Simulation summary

PBEsol predicts that the (10-10) tantalum(III) nitride surface (P63/mmc) (10.2 Å thick) has a work function of 4.12 eV. Experimentally, TaN (phase not stated) has a work function of 4.3 eV (film, approximate, gate metal).
PBE predicts that the (001) cobalt monoboride surface (Pnma) (5.8 Å thick) has a work function of 5.08 eV.
WC gives the (10-10) delta′-niobium(III) nitride surface (7.5 Å thick) a work function of 3.92 eV. As measured, NbN (phase not stated) has a work function of 3.92 eV.
PBEsol predicts that the (010) TiGeSi surface (Fdd2) (10.8 Å thick) has a work function of 4.00 eV.
LDA gives a 2D sheet of hafnium(IV) telluride (P-3m1) (1 monolayer) a work function of 5.00 eV.
LDA gives the (110) NiPtMnFe3 surface (P4mm) (5.4 Å thick) a work function of 4.71 eV.
LDA predicts that a (110) film of MgCd (about 8 Å thick, with Pb for the outermost Cd) has a work function of 3.84 eV.
PBEsol gives Va_Ta^0 in a sheet of tantalum disulphide (calculated in a cell of 36 atoms) a work function of 6.01 eV.
LDA gives the (110) WNbTaC3 surface (I4mm) (8.8 Å thick) a work function of 4.13 eV.
TPSS gives the (001) FeSi-type RuGe surface (12.2 Å thick) a work function of 4.50 eV.
PBE gives the (100) BiAu3 surface (Pmmn) (9.3 Å thick) a work function of 4.63 eV.
PW91 predicts that the (100) Ga2Sc3N5 surface (C2/m) (4.5 Å thick) has a work function of 3.41 eV.
PBE predicts that the (100) NiIrSi2 surface (Pmn21) (5.2 Å thick) has a work function of 4.80 eV.
r²SCAN+rVV10 gives Hg_In in a sheet of GaInSe2 (1/8 substitution) (remark: doubtful) a work function of 5.55 eV.
PBEsol predicts that the (110) SnTi2N3Br surface (P4/mmm) (8.6 Å thick) has a work function of 4.41 eV.
vdW-DF-C09 gives the (10-10) surface of Au5CuSn6 (P-3m1) (7.5 Å film) a work function of 4.23 eV.
PBE gives the (10-10) tungsten monocarbide surface (P63/mmc) (7.6 Å thick) a work function of 4.73 eV. Experimentally, WC (P-6m2) has a work function of 3.7 eV.
PBE predicts that the (10-10) surface of HfN (P63/mmc) (10.9 Å film) has a work function of 3.85 eV. In experiments on HfN (Fm-3m), the work function is 3.7 eV.
PBEsol gives the (100) MnP-type nickel monosilicide surface (Pnma) (7.8 Å thick) a work function of 4.90 eV. Experimentally, NiSi (Pnma) has a work function of 4.82 eV.
r²SCAN gives the (100) CoIrSi2 surface (P21) (9.2 Å thick) a work function of 4.85 eV.
RPBE gives the (001) B20 manganese silicide surface (9.0 Å thick) a work function of 3.95 eV.
PBE gives the (101) PtCoSi4 surface (P4/mmm) (6.4 Å thick) a work function of 4.88 eV.
PBE gives the (100) WGeSi surface (I4mm) (9.8 Å thick) a work function of 4.82 eV.
PBE predicts that the (110) CaBaSi4 surface (C2221) (13.0 Å thick) has a work function of 2.35 eV.